Q: What does r²SCAN give for Cu4GaSn [Cmcm]?
A: The reflectance (450 nm) is 66 %, the reflectance (550 nm) is 68 %, the reflectance (633 nm) is 73 % and the reflectance (650 nm) is 74 %.

Q: What does r²SCAN give for Sc2Pd2Ga3Ge [Cm]?
A: The reflectance (450 nm) is 51 %, the reflectance (550 nm) is 53 %, the reflectance (633 nm) is 54 % and the reflectance (650 nm) is 54 %.